PBEsol + Boltzmann transport with a constant relaxation time run on hexagonal BaTiS3 (P63/mmc), r2SCAN structure (remark: the same calculation in r2SCAN missed its lab check on Hall coefficients for a constant mean free path; its Fermi surface is small, so slight doping could change this greatly; it has a gap, or nearly one, in some functional, so may be no metal; a component's sign depends on the scattering that is assumed; may not be converged) finished: ordinary weak-field Hall coefficient at 295 K (negative if electron-like) (field along a) = -42.3 ×10⁻¹⁰ m³/C, ordinary weak-field Hall coefficient at 295 K (negative if electron-like) (field along c) = 81.1 ×10⁻¹⁰ m³/C, ordinary weak-field Hall coefficient at 295 K (negative if electron-like) (averaged over directions) = -1.17 ×10⁻¹⁰ m³/C
r²SCAN + spin-orbit coupling + Boltzmann transport with a constant mean free path run on Mn5Si3-type Zr5Si3, at the r2SCAN equilibrium geometry (remark: the same calculation in r2SCAN missed its lab check; a component's sign depends on the scattering that is assumed) finished: ordinary weak-field Hall coefficient at 295 K (negative if electron-like) (field along a) = -1.23 ×10⁻¹⁰ m³/C, ordinary weak-field Hall coefficient at 295 K (negative if electron-like) (field along c) = 3.28 ×10⁻¹⁰ m³/C, ordinary weak-field Hall coefficient at 295 K (negative if electron-like) (averaged over directions) = 0.272 ×10⁻¹⁰ m³/C
HSE06 + Boltzmann transport with a constant relaxation time run on PbTaS2 (P6_3/mmc), at the r2SCAN equilibrium geometry (remark: the same calculation in r2SCAN missed its lab check on Hall coefficients for a constant mean free path; may not be converged; so anisotropic that a polycrystal's value can lie far from the mean) finished: ordinary weak-field Hall coefficient at 295 K (negative if electron-like) (field along a) = 2.62 ×10⁻¹⁰ m³/C, ordinary weak-field Hall coefficient at 295 K (negative if electron-like) (field along c) = 0.548 ×10⁻¹⁰ m³/C, ordinary weak-field Hall coefficient at 295 K (negative if electron-like) (averaged over directions) = 1.93 ×10⁻¹⁰ m³/C
HSE06 + Boltzmann transport with a constant mean free path run on Sr3Al2Sn2 (Immm), r2SCAN-relaxed structure, a < b < c (remark: the same calculation in r2SCAN missed its lab check; a component's sign depends on the scattering that is assumed; so anisotropic that a polycrystal's value can lie far from the mean) finished: ordinary weak-field Hall coefficient at 295 K (negative if electron-like) (field along a) = -4.48 ×10⁻¹⁰ m³/C, ordinary weak-field Hall coefficient at 295 K (negative if electron-like) (field along b) = -0.146 ×10⁻¹⁰ m³/C, ordinary weak-field Hall coefficient at 295 K (negative if electron-like) (field along c) = 1.06 ×10⁻¹⁰ m³/C, ordinary weak-field Hall coefficient at 295 K (negative if electron-like) (averaged over directions) = -1.19 ×10⁻¹⁰ m³/C
r²SCAN + Boltzmann transport with a constant relaxation time run on La2MgCu2 (P4/mbm), at the r2SCAN equilibrium geometry (remark: this method missed its lab check on Hall coefficients for a constant mean free path) finished: ordinary weak-field Hall coefficient at 295 K (negative if electron-like) (field along a) = -4.28 ×10⁻¹⁰ m³/C, ordinary weak-field Hall coefficient at 295 K (negative if electron-like) (field along c) = -3.10 ×10⁻¹⁰ m³/C, ordinary weak-field Hall coefficient at 295 K (negative if electron-like) (averaged over directions) = -3.89 ×10⁻¹⁰ m³/C
PBEsol + Boltzmann transport with electron-phonon scattering run on B11 TiAu (P4/nmm) (remark: the same calculation in r2SCAN missed its lab check on Hall coefficients for a constant mean free path; so anisotropic that a polycrystal's value can lie far from the mean) finished: ordinary weak-field Hall coefficient at 295 K (negative if electron-like) (field along a) = 0.914 ×10⁻¹⁰ m³/C, ordinary weak-field Hall coefficient at 295 K (negative if electron-like) (field along c) = 0.962 ×10⁻¹⁰ m³/C, ordinary weak-field Hall coefficient at 295 K (negative if electron-like) (averaged over directions) = 0.930 ×10⁻¹⁰ m³/C, phonon-limited Hall mobility at 295 K (from the means over directions) = 6.1 cm²/(V s)
r²SCAN + spin-orbit coupling + Boltzmann transport with a constant relaxation time run on Y4C5 (Pbam), r2SCAN structure, axes c < a < b (remark: the same calculation in r2SCAN missed its lab check on Hall coefficients for a constant mean free path) finished: ordinary weak-field Hall coefficient at 295 K (negative if electron-like) (field along a) = -3.87 ×10⁻¹⁰ m³/C, ordinary weak-field Hall coefficient at 295 K (negative if electron-like) (field along b) = -3.72 ×10⁻¹⁰ m³/C, ordinary weak-field Hall coefficient at 295 K (negative if electron-like) (field along c) = 11.4 ×10⁻¹⁰ m³/C, ordinary weak-field Hall coefficient at 295 K (negative if electron-like) (averaged over directions) = 1.28 ×10⁻¹⁰ m³/C
PBEsol + Boltzmann transport with a constant mean free path run on SrSn3 (R-3m), at the r2SCAN equilibrium geometry (remark: the same calculation in r2SCAN missed its lab check) finished: ordinary weak-field Hall coefficient at 295 K (negative if electron-like) (field along a) = 4.83 ×10⁻¹⁰ m³/C, ordinary weak-field Hall coefficient at 295 K (negative if electron-like) (field along c) = 7.42 ×10⁻¹⁰ m³/C, ordinary weak-field Hall coefficient at 295 K (negative if electron-like) (averaged over directions) = 5.69 ×10⁻¹⁰ m³/C
LAK + Boltzmann transport with a constant relaxation time run on Li2AuSn2 (I41/amd), r2SCAN structure (remark: the same calculation in r2SCAN missed its lab check on Hall coefficients for a constant mean free path) finished: ordinary weak-field Hall coefficient at 295 K (negative if electron-like) (field along a) = 3.33 ×10⁻¹⁰ m³/C, ordinary weak-field Hall coefficient at 295 K (negative if electron-like) (field along c) = 2.28 ×10⁻¹⁰ m³/C, ordinary weak-field Hall coefficient at 295 K (negative if electron-like) (averaged over directions) = 2.98 ×10⁻¹⁰ m³/C
r²SCAN + Boltzmann transport with a constant relaxation time run on LaFe4P12 (Im-3), r2SCAN structure (remark: this method missed its lab check on Hall coefficients for a constant mean free path) finished: ordinary weak-field Hall coefficient at 295 K (negative if electron-like) = 10.8 ×10⁻¹⁰ m³/C
r²SCAN + spin-orbit coupling + Boltzmann transport with a constant mean free path run on L12 TiPd3, at the r2SCAN equilibrium geometry (remark: the same calculation in r2SCAN missed its lab check; the mean Hall coefficient's sign depends on the scattering that is assumed) finished: ordinary weak-field Hall coefficient at 295 K (negative if electron-like) = -10.4 ×10⁻¹⁰ m³/C
r²SCAN + spin-orbit coupling + Boltzmann transport with a constant mean free path run on LiIrSn4 (I4/mcm), at the r2SCAN equilibrium geometry (remark: the same calculation in r2SCAN missed its lab check; the mean Hall coefficient's sign depends on the scattering that is assumed; so anisotropic that a polycrystal's value can lie far from the mean) finished: ordinary weak-field Hall coefficient at 295 K (negative if electron-like) (field along a) = -9.85 ×10⁻¹⁰ m³/C, ordinary weak-field Hall coefficient at 295 K (negative if electron-like) (field along c) = -7.74 ×10⁻¹⁰ m³/C, ordinary weak-field Hall coefficient at 295 K (negative if electron-like) (averaged over directions) = -9.14 ×10⁻¹⁰ m³/C
r²SCAN + Boltzmann transport with electron-phonon scattering run on SrCd (Pm-3m) (remark: this method missed its lab check on Hall coefficients for a constant mean free path) finished: ordinary weak-field Hall coefficient at 295 K (negative if electron-like) = 0.696 ×10⁻¹⁰ m³/C, phonon-limited Hall mobility at 295 K = 3.6 cm²/(V s)
PBEsol + Boltzmann transport with a constant relaxation time run on MgZr2 (R-3m), at the r2SCAN equilibrium geometry (remark: the same calculation in r2SCAN missed its lab check on Hall coefficients for a constant mean free path; the mean Hall coefficient's sign depends on the scattering that is assumed; so anisotropic that a polycrystal's value can lie far from the mean) finished: ordinary weak-field Hall coefficient at 295 K (negative if electron-like) (field along a) = -3.72 ×10⁻¹⁰ m³/C, ordinary weak-field Hall coefficient at 295 K (negative if electron-like) (field along c) = -5.26 ×10⁻¹⁰ m³/C, ordinary weak-field Hall coefficient at 295 K (negative if electron-like) (averaged over directions) = -4.23 ×10⁻¹⁰ m³/C
PBEsol + Boltzmann transport with a constant relaxation time run on L12 Ni3Ge (Pm-3m), r2SCAN structure (remark: the same calculation in r2SCAN missed its lab check on Hall coefficients for a constant mean free path; the mean Hall coefficient's sign depends on the scattering that is assumed) finished: ordinary weak-field Hall coefficient at 295 K (negative if electron-like) = -10.2 ×10⁻¹⁰ m³/C
r²SCAN + spin-orbit coupling + Boltzmann transport with a constant relaxation time run on La2Ni2Zn (Immm), r2SCAN-relaxed structure, a < b < c (remark: the same calculation in r2SCAN missed its lab check on Hall coefficients for a constant mean free path; a component's sign depends on the scattering that is assumed) finished: ordinary weak-field Hall coefficient at 295 K (negative if electron-like) (field along a) = 3.13 ×10⁻¹⁰ m³/C, ordinary weak-field Hall coefficient at 295 K (negative if electron-like) (field along b) = 4.85 ×10⁻¹⁰ m³/C, ordinary weak-field Hall coefficient at 295 K (negative if electron-like) (field along c) = 4.53 ×10⁻¹⁰ m³/C, ordinary weak-field Hall coefficient at 295 K (negative if electron-like) (averaged over directions) = 4.17 ×10⁻¹⁰ m³/C
r²SCAN + spin-orbit coupling + Boltzmann transport with a constant mean free path run on Rh3Te4 (C2/m), relaxed using the r2SCAN functional, b the shortest axis and a the longest (remark: the same calculation in r2SCAN missed its lab check; a component's sign depends on the scattering that is assumed) finished: ordinary weak-field Hall coefficient at 295 K (negative if electron-like) (averaged over directions) = 4.72 ×10⁻¹⁰ m³/C
r²SCAN + spin-orbit coupling + Boltzmann transport with a constant mean free path run on LaPd2In (P6_3/mmc), at the r2SCAN equilibrium geometry (remark: the same calculation in r2SCAN missed its lab check) finished: ordinary weak-field Hall coefficient at 295 K (negative if electron-like) (field along a) = -2.63 ×10⁻¹⁰ m³/C, ordinary weak-field Hall coefficient at 295 K (negative if electron-like) (field along c) = -2.03 ×10⁻¹⁰ m³/C, ordinary weak-field Hall coefficient at 295 K (negative if electron-like) (averaged over directions) = -2.43 ×10⁻¹⁰ m³/C
r²SCAN + spin-orbit coupling + Boltzmann transport with a constant relaxation time run on Hf2In5 (P4/mbm), r2SCAN structure (remark: the same calculation in r2SCAN missed its lab check on Hall coefficients for a constant mean free path; so anisotropic that a polycrystal's value can lie far from the mean) finished: ordinary weak-field Hall coefficient at 295 K (negative if electron-like) (field along a) = 6.20 ×10⁻¹⁰ m³/C, ordinary weak-field Hall coefficient at 295 K (negative if electron-like) (field along c) = 4.91 ×10⁻¹⁰ m³/C, ordinary weak-field Hall coefficient at 295 K (negative if electron-like) (averaged over directions) = 5.77 ×10⁻¹⁰ m³/C
r²SCAN + spin-orbit coupling + Boltzmann transport with a constant mean free path run on Pu2C3-type lanthanum sesquicarbide, at the r2SCAN equilibrium geometry (remark: the same calculation in r2SCAN missed its lab check) finished: ordinary weak-field Hall coefficient at 295 K (negative if electron-like) = -2.95 ×10⁻¹⁰ m³/C
r²SCAN + Boltzmann transport with a constant mean free path run on Ba3Al2Sn2 (Immm), r2SCAN-relaxed structure, a < b < c (remark: this method missed its lab check; the mean Hall coefficient's sign depends on the scattering that is assumed; so anisotropic that a polycrystal's value can lie far from the mean) finished: ordinary weak-field Hall coefficient at 295 K (negative if electron-like) (field along a) = 11.8 ×10⁻¹⁰ m³/C, ordinary weak-field Hall coefficient at 295 K (negative if electron-like) (field along b) = -35.2 ×10⁻¹⁰ m³/C, ordinary weak-field Hall coefficient at 295 K (negative if electron-like) (field along c) = -3.24 ×10⁻¹⁰ m³/C, ordinary weak-field Hall coefficient at 295 K (negative if electron-like) (averaged over directions) = -8.87 ×10⁻¹⁰ m³/C
HSE06 + Boltzmann transport with a constant mean free path run on Pt3Sb (I4/mmm), r2SCAN structure (remark: the same calculation in r2SCAN missed its lab check; so anisotropic that a polycrystal's value can lie far from the mean) finished: ordinary weak-field Hall coefficient at 295 K (negative if electron-like) (field along a) = 19.9 ×10⁻¹⁰ m³/C, ordinary weak-field Hall coefficient at 295 K (negative if electron-like) (field along c) = 9.07 ×10⁻¹⁰ m³/C, ordinary weak-field Hall coefficient at 295 K (negative if electron-like) (averaged over directions) = 16.3 ×10⁻¹⁰ m³/C
r²SCAN + Boltzmann transport with a constant mean free path run on ZrSb (P2_13), at the r2SCAN equilibrium geometry (remark: this method missed its lab check; the mean Hall coefficient's sign depends on the scattering that is assumed; the bands' parts of the mean Hall coefficient nearly cancel, so unequal scattering could change even its sign) finished: ordinary weak-field Hall coefficient at 295 K (negative if electron-like) = 0.954 ×10⁻¹⁰ m³/C
r²SCAN + spin-orbit coupling + Boltzmann transport with a constant relaxation time run on L12 HfIr3, at the r2SCAN equilibrium geometry (remark: the same calculation in r2SCAN missed its lab check on Hall coefficients for a constant mean free path) finished: ordinary weak-field Hall coefficient at 295 K (negative if electron-like) = 2.27 ×10⁻¹⁰ m³/C